Calculated properties

With DFT-PBEsol, we obtain for a neutral Sb interstitial in KCdSbCl6 [P312] (27-atom cell) (remark: doubtful) a computed widest band gap in the vicinity of the Fermi level of 1.696 eV.
Calculations on Zn at the Cd position (site 5 of 5) in ordered CdSe₀.₃₇₅Te₀.₆₂₅ [Cm, no. 8] (1/16 substitution) with r2SCAN+rVV10 yield a computed widest band gap in the vicinity of the Fermi level of 0.963 eV and a computed HOMO-LUMO energy gap ΔE_HL of 0.963 eV.